Simulation summary

With PET-OMAD-S (machine-learned potential), we obtain for a neutral Si_{Ta} center in HfSi2Ta2W [Fmm2] (36-atom supercell, referenced to the pure elements) a defect formation energy of 1.6 eV.
With r²SCAN, we obtain for a neutral Cu_{In} center in CuIn4Mg [I4/mcm] (24-atom supercell, referenced to the pure elements) a defect formation energy of 0.7 eV.
With PET-OMat-S (machine-learned potential), we obtain for a neutral W vacancy (10-fold site) in NbW2S3Te3 [Cm] (27-atom cell, from the pure elements) (remark: doubtful: it includes the strain energy of another functional's geometry) a defect formation energy of 3.2 eV.
With GGA-PBEsol, we obtain for a neutral V_{In} center (next to 3 Ag, 5 Au and 4 In) in Ag4Au5In3 [Cm] (36-atom supercell, referenced to the pure elements) (remark: doubtful) a defect formation energy of 0.7 eV.
Calculations on a neutral Ti-on-V antisite in Hf2TiV2S10 [P-3m1] (45-atom cell, from the pure elements) with rVV10 yield a defect formation energy of -1.5 eV.
Calculations on a neutral Ti-on-W antisite in TiW2NbSe8 [P-6m2] (36-atom cell, from the pure elements) with rVV10 yield a defect formation energy of -1.0 eV.
Calculations on a neutral V_{Co} center in ThCr2Si2-type Co2Si2Sr (25-atom supercell, referenced to the pure elements) with GAM (remark: doubtful: it relaxed to a cell whose proportions differ from the given one's by over 8%) yield a defect formation energy of 1.1 eV.
With AM05, we obtain for a neutral Zn vacancy (site 2 of 5) in MgZn5O6 [Pm] (24-atom cell, from the pure elements) (remark: doubtful: it includes the strain energy of another functional's geometry) a defect formation energy of 5.4 eV.
With rVV10, we obtain for a neutral V_{As} center in As2Cl2Hg3 [P-1] (35-atom supercell, referenced to the pure elements) a defect formation energy of 1.1 eV.
Calculations on a neutral Ni_{Ge} center in GeMn2Ni3 [R-3m] (24-atom supercell, referenced to the pure elements) with r²SCAN yield a defect formation energy of 1.0 eV.
With r²SCAN, we obtain for a neutral Ge-on-Au antisite (next to 1 Au and 2 Ge) in Ba2Au3Ge [Pmm2] (24-atom cell, from the pure elements) a defect formation energy of 0.3 eV.
With r²SCAN, we obtain for a neutral V_{Sr} center in HfO3Sr [R-3] (30-atom supercell, referenced to the pure elements) a defect formation energy of 9.8 eV.
Calculations on a neutral S vacancy (2-fold site) in Tl2Sn2S3 [C2/c] (28-atom cell, from the pure elements) with GGA-PBEsol yield a defect formation energy of 2.0 eV.
With GGA-PBEsol, we obtain for a neutral Vac_{Pd} center (next to 8 Pd, 2 Pt and 2 V) in Pd6Pt2V [Fmmm] (27-atom supercell, referenced to the pure elements) a defect formation energy of 1.5 eV.
Calculations on a neutral K vacancy in KHfO3 [C2/m] (40-atom cell, from the pure elements) with GGA-PBEsol yield a defect formation energy of 3.1 eV.
Calculations on a neutral Pt vacancy in LiPtIn2 [Fm-3m] (32-atom cell, from the pure elements) with MACE-MPA-0 (machine-learned potential) yield a defect formation energy of 2.1 eV.
Calculations on a neutral V_{Zr} center (14-fold site) in Al2SnZr5 [Fmmm] (32-atom supercell, referenced to the pure elements) with GGA-PBEsol yield a defect formation energy of 2.7 eV.
Calculations on a neutral P_{i} center in Al6As6GaP [R3m] (42-atom supercell, referenced to the pure elements) with MS1 (remark: doubtful: it includes the strain energy of another functional's geometry) yield a defect formation energy of 3.0 eV.
Calculations on a neutral Si_{Ni} center in Mg2Ni3Si Laves phase (24-atom supercell, referenced to the pure elements) with GGA-PBEsol yield a defect formation energy of 0.4 eV.
With r²SCAN+D3(BJ), we obtain for a neutral Te_{In} center in a sheet of AuInTe2 (32-atom supercell, referenced to the pure elements) (remark: doubtful: it includes the strain energy of another functional's geometry) a defect formation energy of 2.6 eV.
With HSE, we obtain for a neutral Ca-on-Co antisite in Ca2CoNi3P4 [P-4m2] (40-atom cell, from the pure elements) (remark: doubtful: it includes the strain energy of another functional's geometry) a defect formation energy of 1.8 eV.
With HSE, we obtain for a neutral N vacancy (site 1 of 3) in WMo5N3 [P3m1] (36-atom cell, from the pure elements) (remark: doubtful: it includes the strain energy of another functional's geometry) a defect formation energy of 1.5 eV.
With GGA-PBEsol, we obtain for a neutral V_{Zn} center in Ag9GaZn2 [P4/mmm] (24-atom supercell, referenced to the pure elements) a defect formation energy of 0.9 eV.
Calculations on a neutral Mo-on-Te antisite in Mo2SSe2Te [R3m] (24-atom cell, from the pure elements) with LDA (remark: doubtful: it includes the strain energy of another functional's geometry) yield a defect formation energy of 4.4 eV.
With HSE06+D3(BJ), we obtain for a neutral Te_{I} center in IInTe [C2/m] (36-atom supercell, referenced to the pure elements) (remark: doubtful: it includes the strain energy of another functional's geometry) a defect formation energy of 2.1 eV.
Calculations on a neutral O interstitial in ScRhNi2B [P4/mmm] (30-atom cell, from the pure elements) with r²SCAN+rVV10 (remark: doubtful: it includes the strain energy of another functional's geometry) yield a defect formation energy of -3.2 eV.
Calculations on a neutral Te vacancy in Y8Si3Te3Se [R-3m] (30-atom cell, from the pure elements) with optPBE-vdW (remark: doubtful: it includes the strain energy of another functional's geometry) yield a defect formation energy of 3.8 eV.
With r²SCAN, we obtain for a neutral V_{Pt} center (site 2 of 5) in Hf3Pt12Sc [P4/mmm] (32-atom supercell, referenced to the pure elements) a defect formation energy of 2.4 eV.
With r²SCAN, we obtain for a neutral Te vacancy (site 4 of 6) in CsSiTe3 [Cc] (40-atom cell, from the pure elements) a defect formation energy of 1.5 eV.
Calculations on a neutral Mg vacancy (site 2 of 3) in SrMg6In6 [C2/m] (26-atom cell, from the pure elements) with r²SCAN (remark: doubtful) yield a defect formation energy of 0.7 eV.
Calculations on a neutral As_{P} center (site 2 of 2) in Al6As3GaP4 [Imm2] (28-atom supercell, referenced to the pure elements) with r²SCAN yield a defect formation energy of 0.2 eV.
With GGA-PBEsol, we obtain for a neutral Ga vacancy (site 1 of 3) in Y4ZnGa3 [Pmm2] (32-atom cell, from the pure elements) a defect formation energy of 2.3 eV.